Computed values

cassiterite (SnO2), nickel replacing tin (Ni_Sn), charge +1, spin 1/2, about C2v symmetry, nucleus: Sn with 6 O at 2.05 to 2.09 Å, 3.63 Å from the atom with the most spin, mean of 2 alike by HSE (remark: the isotropic part lacks core polarization) => smallest-magnitude ¹¹⁹Sn A-tensor principal component 22.5 MHz, A(¹¹⁹Sn) principal value (middle in magnitude) 23.4 MHz, largest-magnitude ¹¹⁹Sn A-tensor principal component 24.1 MHz